At the LDA level, polar orthorhombic (Pca21) HfO2 with Ca on 6.25% of the cation sites and compensating vacancies on 3.12% of the O sites ((111) film at 0% biaxial strain, one quasi-random Hf30Ca2O62 cell, uniform polarization reversal through the tetragonal structure) (remark: the same calculation in r2SCAN+rVV10 missed its lab check; the tetragonal structure is distorted; real films switch at far lower fields) shows an ideal coercive field from the steepest point of the switching energy profile, forward of 15.4 MV/cm and an intrinsic switching field from the maximum slope of the energy path, backward of 11.1 MV/cm.

According to ωB97M-V//ωB97X-D3(BJ), the reactant complex of the gas-phase protolysis Cu(hfac)(vtms) + N2H4 → Cu(NH2NH)(vtms) + Hhfac (singlet; Hhfac: hexafluoroacetylacetone (enol), hfac: hexafluoroacetylacetonate, vtms: vinyltrimethylsilane, SiC5H12) (remark: not checked against measurements) has a 298 K enthalpy referenced to the isolated reactants of -59.2 kJ mol⁻¹.

According to HISS, a Ga vacancy near the SiO2 interface on both polar faces of Al0.25Ga0.75N (5.8 Å into the Al0.25Ga0.75N from interface 1, the metal face, (0001), of Al0.25Ga0.75N against SiO2, at a site bonded to 4 N) (remark: one site in one model; a broken-symmetry spin state; the same calculation in HSE06 missed its lab check) has a defect effective U parameter centered on charge state 0 of 0.49 eV.

At the PW6B95-D3(BJ)//ωB97X-D3(BJ) level, the reactant complex of the gas-phase protolysis Hf(N(CH3)2)4 + CH3CH(CH3)OH → Hf(CH3CH(CH3)O)(N(CH3)2)3 + HN(CH3)2 (singlet) (remark: not checked against measurements) shows a 298 K enthalpy referenced to the isolated reactants of -50.0 kJ mol⁻¹.

At the ωB97M-V//ωB97X-D3(BJ) level, gaseous NbCl4(NMe3) (name: tetrachloro(trimethylamine)niobium) (remark: not checked against measurements) shows an AEA of 2.38 eV.

According to r²SCAN+rVV10, the reaction Si-C + HBr → Si-Br + H-C of one molecule with one Si-C bond in amorphous Si42C10O64 cell representing H-free SiOC with 9 at.% C (at one 1.97 Å bond picked for a low transition state, with the attacked Si bonded to 2 O and 2 C, and the leaving C to 4 Si at angles of 84°, 104° and 129° to the bond, with the molecule beside it, before it reacts) (remark: the glass is a bond-switching model) has an attacked-Si Bader charge of 3.02 e, a partial charge (Bader) on the leaving C of -2.68 e, a partial charge (Bader) on the molecule's Br of -0.15 e and a q_Bader(transferred H) of 0.17 e.

At the PBEsol level, the band of the Ga-O stretch of O bonded to Ga and Mo (mixed with the Mo-O stretch of O bonded to Ga and Mo; one mode per cell) at the reacting site before the step O-MoO2Cl* + H2O → O-MoO2(OH)* + HCl (earlier: MoO2Cl2 binds at O-H and loses Cl as HCl) on amorphous InGaZnO4 with 6.9 OH/nm² (1.2 nm² cell) (remark: such values missed their lab check in r2SCAN+rVV10; one small patch, and a learned potential made the glass; less sure, as it couples to atoms that were held) shows a harmonic vibrational wavenumber ν̃ of 464 1/cm.

According to ωB97X-D3(BJ), the transition state of the gas-phase ligand exchange Ni(CH2CHCH2)Cp + SiH2I2 → NiCpI + SiH2ICH2CHCH2 (singlet path, step 2 of 2) has a length of the Ni–C bond that is cleaved in the reaction of 2.04 Å, a nickel-carbon bond order from Mayer analysis for the bond that the reaction breaks of 0.59, a length of the Si–I bond that is cleaved in the reaction of 3.25 Å, a silicon-iodine bond order from Mayer analysis for the bond that the reaction breaks of 0.09, a d(Ni–I) for the bond formed by the reaction of 2.45 Å and a Ni-I MBO (bond formed on reaction) of 0.97.

At the HSEsol level, the (N(O)–In(Zn)) defect complex in B4 zinc oxide (in its lowest form at each charge) (remark: its two charges lie on unlike sites or axes; not checked against measurements) shows a (+/0) CTL above the VBM of 0.52 eV, a pressure coefficient of the (+1/0) transition level relative to the valence band maximum of -12 meV/GPa and a pressure coefficient of the energy separation from the (+1/0) level up to the CBM of 26 meV/GPa.

According to HSE06, Fe substitutional at the Zr site of freestanding single-layer 1T-ZrS2 has a preferred charge state when the Fermi level lies at the middle of the band gap of -1 e, a most positive stable charge state of 1 e and a most negative stable charge state of -2 e.

According to r²SCAN+rVV10, the band of the symmetric N-H stretch of hydrogen-bonded NH2 bonded to Si (one mode per cell) at the reacting site after the step Ru(chd)(CO)3 → Ru(chd)(CO)2* + CO (chd = 1,3-cyclohexadiene) on β-Si3N4(0001) with 6.0 NH2 and 6.0 NH per nm² (1.5 nm² cell) (remark: such values missed their lab check in r2SCAN+rVV10; the product may have lower forms) has a harmonic vibrational wavenumber ν̃ of 3538 1/cm and a harmonic vibrational frequency upon H-to-D isotopic substitution of 2557 1/cm.

At the HSE06 ΔSCF on r²SCAN+rVV10 geometries level, a C atom (in C4H12NSi; bonded to 3 H and C; one of 2 alike) of the adsorbed product of the step O-H* + SiH2(NEt2)2 → O-SiH2(NEt2)* + HNEt2 on hydroxylated (-111) surface of monoclinic HfO2 with 2.3 terminal and 2.3 bridging OH groups per nm² (coverage 0.76 per nm²) (remark: not checked against measurements; the product may have lower forms) shows a ΔEB(C 1s) versus C bonded to 3 H and C in H2Si(NEt2)2 vapour of -0.40 eV.

At the r²SCAN on HSE06 geometries level, the (N(O)–Ca(Zr)) defect complex in monoclinic zirconium dioxide (space group P21/c, monoclinic) (charge +2, spin 1/2, on the O site with 3 Zr at a mean 2.09 Å, about C1 symmetry, nucleus: Ca with 6 O at 2.17 to 2.37 Å and 1 N at 2.94 Å, part of the defect, 2.94 Å from the atom with the most spin) shows a CQ(⁴³Ca) of -3.26 MHz and a Voronoi spin population of the atom of -0.001 electrons.

At the r²SCAN on HSE06 geometries level, the (Si(B)–O(N)) defect complex in hexagonal boron nitride (at the measured lattice, charge -1, spin 1/2, about C1 symmetry, nucleus: N with 3 B at 1.42 to 1.52 Å, 3.12 Å from the atom with the most spin) (remark: this charge is never the stable one; in a test radical the isotropic part was over 25% off the all-electron value) shows an isotropic hyperfine parameter A_iso of ¹⁴N of 11.3 MHz and a dipolar hyperfine coupling T of ¹⁴N (A∥ = A_iso + 2T) of 1.36 MHz.

At the harmonic transition-state theory on RPBE//rev-vdW-DF2 level, the reaction Pt(CH2)(CH3)2(Cp)* → Pt(CH3)2(Cp)* + CH2* on Pt(111) (remark: an adsorbate's ring lies on the surface, and has nearly left its metal) shows a log10 of the forward rate constant in s⁻¹ at 200 °C of 9.8, a log10 of the forward rate constant in s⁻¹ at 300 °C of 10.4, a log10 of the forward rate constant in s⁻¹ at 400 °C of 10.8 and a log10 of the site-normalized backward rate constant in s⁻¹ at unit coverages, 300 °C of 5.2.

At the rev-vdW-DF2 on r²SCAN+rVV10 geometries level, the reaction Si-N + CH3OH → Si-OCH3 + H-N of one molecule with one Si-N bond in amorphous SiOCN containing 11 atomic percent hydrogen (modeled as Si40O40N18C10H14) (at one 1.74 Å bond picked for a low transition state, with the attacked Si bonded to 1 O and 3 N, and the leaving N to 3 Si at angles of 110° and 115° to the bond) (remark: barely checked against measurements; the glass is a bond-switching model; probably about 0.2 eV too low, to judge by coupled cluster on molecules; the attacked bond doesn't fully break) shows an energy of the transition state with respect to the separated reactants (free molecule and glass) of 0.05 eV and an Ea (from the molecule's lowest state next to the bond) of 0.80 eV.

According to ωB97M-V//ωB97X-D3(BJ), the gas-phase proton-transfer reaction Hf(OH)2Cl2 + H2O → Hf(OH)3Cl + HCl (remark: this method missed its lab check on transition metals' reaction enthalpies) has a 298 K reaction enthalpy of 27.8 kJ mol⁻¹, a Gibbs free energy change for the reaction at 100 °C and 1 bar of 25.8 kJ mol⁻¹, a Gibbs free energy change for the reaction at 200 °C and 1 bar of 25.0 kJ mol⁻¹, a Gibbs free energy change for the reaction at 300 °C and 1 bar of 24.0 kJ mol⁻¹ and a Gibbs free energy change for the reaction at 400 °C and 1 bar of 22.8 kJ mol⁻¹.

According to CCSD(T)//ωB97X-D3(BJ), the protolytic ligand substitution of SnCl4(g) with HN(CH3)2(g) that produces Sn(N(CH3)2)Cl3(g) and releases HCl(g) has a 298 K reaction enthalpy of 52.8 kJ mol⁻¹.

According to optB88-vdW//rev-vdW-DF2, atomic I on Me-amd-precovered (2.5 nm⁻²) Rh(111) (1.57 nm² cell, Me-amd: N,N'-dimethylacetamidinate) (remark: the same calculation in rev-vdW-DF2 missed its lab check on clean surfaces) has an adsorption energy (negative values indicate binding) of -3.39 eV.

At the PBE0-D3(BJ)/SMD//B3LYP-D4 level, the aqueous cleavage of the Ge-O bond of GeH(SiH3)2-OH (a cluster model of SiGe) by OH⁻ (3 further explicit waters, etchant at 1 mol/L, associative path) (remark: this method missed its lab check) shows a complexation free energy at 25 °C (reactant complex minus separated reactants) of 8.2 kJ mol⁻¹, a ΔG_TS1 referenced to the separate reactants (Ge–O bond making and H transfer, T = 25 °C) of 35.6 kJ mol⁻¹, a relative Gibbs energy of the intermediate adduct (25 °C, separated reactants taken as zero) of 35.4 kJ mol⁻¹, a Gibbs free energy ΔG at 25 °C of the second transition state, in which the Ge–O bond breaks and H is transferred, referenced to infinitely separated reactants of 40.9 kJ mol⁻¹ and a ΔG of the product complex vs. separated reactants (25 °C) of 7.7 kJ mol⁻¹.

According to HSE06, the (Fe(Ga)–Cl(O)) defect complex in monoclinic gallium(III) oxide (charge +1, spin 5/2, on the O site with 3 Ga at a mean 1.91 Å and the Ga site with 6 O at a mean 2.00 Å, about C1 symmetry, nucleus: O with 3 Ga at 1.88 to 2.04 Å and 1 Fe at 2.13 Å, 2.13 Å from the atom with the most spin) has a ¹⁷O HFC principal value Aii (lowest in magnitude) of -6.76 MHz, an intermediate-magnitude principal value of the ¹⁷O hyperfine tensor of -7.11 MHz, a largest-magnitude principal value of the ¹⁷O hyperfine tensor of -14.4 MHz and a core contribution to the ¹⁷O Fermi contact term of 1.89 MHz.

According to DD-RSH-CAM, Si on O's site in MgAl2O4 spinel (space group Fd-3m) (remark: this charge state isn't settled) has a distance between Si and its nearest neighbor O in the +5 charge state of 1.73 Å, a distance of the Si atom from the lattice site, charge +5 of 2.21 Å, a distance between Si and its nearest neighbor O in the +4 charge state of 1.75 Å, a distance of the Si atom from the lattice site, charge +4 of 1.36 Å, a distance between Si and its nearest neighbor O in the +2 charge state of 1.83 Å and a distance of the Si atom from the lattice site, charge +2 of 1.11 Å.

At the r2SCAN level, interstitial H near the interfaces of the Si(001)/SiO2/ZrO2 stack (0.7 Å into the amorphous SiO2 from interface 2, the first interface of SiO2 with ZrO2, bonded to 1 O at charge +1, bonded to 2 Zr at charge -1) (remark: one site in one model; shallow levels aren't counted; its depth differs with its charge) shows a ground-state charge state in the p-type limit (EF at the Si VBM) of 1 e and a stable charge state at the Si CBM of -1 e.

At the ωB97M-V//ωB97X-D3(BJ) level, the protolytic ligand substitution of AlH(CH3)2(g) with CH3C(O)OH(g) that produces Al(CH3C(O)O)(CH3)2(g) and releases H2(g) (remark: this method missed its lab check on activation energies) shows an activation enthalpy at 298 K relative to the separated reactants on the singlet surface of -112.8 kJ mol⁻¹.

According to r²SCAN on HSE06 geometries, the (Be(Si)–Al(Si)) defect complex in 4H-silicon carbide (space group P63mc, hexagonal) (4H polytype, charge 0, spin 1/2, on the hexagonal site of Si and the quasi-cubic site of Si, about Cs symmetry, nucleus: Al with 4 C at 1.95 to 2.08 Å, part of the defect, 4.46 Å from the atom with the most spin) (remark: the ground state is unsure; may be spin-contaminated; the isotropic part lacks core polarization) has an isotropic ²⁷Al HFCC of 2.92 MHz and an axial part b of the aluminum-27 hyperfine interaction (A∥ = A_iso + 2b) of -0.23 MHz.

According to r2SCAN, an O atom (bonded to 2 Ga and 1 Zn at 1.81 to 1.95 Å) in amorphous oxide of Ga and Zn in the atomic ratio 1:1 (defect-free, quenched sample 3) (remark: such values missed their lab check; a learned potential made the glass) has an electric quadrupole coupling constant C_Q of the O-17 nucleus of 6.13 MHz and an EFG asymmetry parameter η of 0.35.

At the r²SCAN on HSE06 geometries level, the (Si(Al)–Ge(Al)) defect complex in sapphire (aluminum oxide) (charge -1, spin 1/2, about C3 symmetry, nucleus: Ge with 3 O at 2.04 Å, part of the defect and with the most spin) (remark: this charge is never the stable one) shows a ⁷³Ge quadrupolar coupling constant of 154 MHz and a Voronoi spin population of the atom of 0.558 electrons.

At the r2SCAN level, an O atom (bonded to 3 In and 1 Ga at 1.95 to 2.36 Å) in amorphous In-Ga-Zn-O (In:Ga:Zn = 3:2:1) (defect-free, quenched sample 8) (remark: such values missed their lab check; a learned potential made the glass) shows an electric quadrupole coupling constant C_Q of the O-17 nucleus of 1.65 MHz and an EFG asymmetry parameter η of 0.32.

At the r²SCAN with a full core hole level, an O atom (neighbours Zn at 2.00 Å (which has 4 O), In at 2.13 Å (5 O), In at 2.19 Å (6 O), In at 2.20 Å (5 O)) in amorphous oxide of In and Zn in the atomic ratio 1:2 (defect-free, quenched sample 4, 1 eV broadening, energy scale calibrated to ZnO's measured peak) (remark: such values missed their lab check; a learned potential made the glass) shows an O K-edge XANES onset energy at σ = 0.25 Mb of 531.72 eV, a centroid energy of the O K-edge absorption spectrum between 528 and 548 eV of 538.54 eV, an O K-edge XAS peak position (1st of 3 peaks) of 533.3 eV, an O K-edge XAS peak position (peak 2 of 3) of 537.1 eV and a hν at O K-edge XAS peak 3 of 3 of 539.6 eV.

According to r2SCAN, tin (space group I41/amd, tetragonal) (white-tin-type structure, in tension along [001], other stresses relaxed) (remark: past the first instability in r2SCAN) has a volume strain εV in tension at ε = 5% of 2.4 %, a volume strain εV in tension at ε = 7.5% of 3.5 %, a volume strain εV in tension at ε = 10% of 4.8 %, a volume strain εV in tension at ε = 12.5% of 6.0 %, a volume strain εV in tension at ε = 15% of 7.2 % and a volume strain εV in tension at ε = 17.5% of 8.3 %.

At the HSE06 level, a Si dangling bond (backed by two Si and one Ge, a centre of the Pb family) near the interface of SiO2 on pseudomorphic Si0.5Ge0.5(001) with the in-plane lattice constant of Si (0.9 Å into the Si0.5Ge0.5 from interface 1, total charge 0, reaction: Si-H + H2O → Si-OH + H2) (remark: one path at one site in one model; the reactants have a lower arrangement; not checked against measurements) shows an IS energy vs. isolated neutral passivated site + H2O(g) of 0.22 eV.

According to HSE06 on r²SCAN geometries, an In atom (bonded to 6 O; 3.64 Å from the defect) at an O vacancy (charge 0; the missing O was bonded to 2 In and 1 Ga; nearest metals Ga at 1.6 Å, In at 2.0 Å, In at 2.3 Å, In at 3.6 Å and In at 3.7 Å) in amorphous In-Ga oxide (In:Ga = 1:1) (remark: such values missed their lab check, which had only other elements; a learned potential made the glass) has a nuclear quadrupole interaction constant C_Q(¹¹⁵In) of 204 MHz.